DFT results

| crystal | space group | case | functional | remark | result |
|---|---|---|---|---|---|
| tetragonal SrCaGa | P4/nmm, No. 129 | - | HSE06 hybrid DFT | without LO-TO splitting | highest Γ-point phonon frequency 211 cm⁻¹ |
| C49 TiSi$_{2}$ | - | under biaxial strain of -2% in the (100) plane | r2SCAN meta-GGA | without LO-TO splitting | highest Γ-point phonon frequency 489 cm⁻¹ |
| rhombohedral Al$_{5}$AsSb$_{4}$ | R3m, No. 160 | - | r2SCAN meta-GGA | - | average electron effective mass 0.15 m₀ |
| rhombohedral Sn$_{2}$GeSi$_{2}$ | R$\bar{3}$m, No. 166 | - | PET-MAD-S 1.6 (machine-learned potential) | - | E$_{form}$ 0.2 eV atom⁻¹ |